Formula & Space group & Case & Theory & Remark & Result \\
\hline
Cu$_3$AsS$_4$ & P-43m & copper-site lithium, 1 in 12 & HSE & doubtful: it includes the strain energy of another functional's geometry & substitutional energy -1.65 eV \\
SrMg$_6$La$_5$ & C2/m & neutral vacant magnesium site (next to 6 La, 6 Mg and 2 Sr), 24-atom cell, from the pure elements & PET-OMAD-S (machine-learned potential) & - & ΔE$_f$ 0.72 eV \\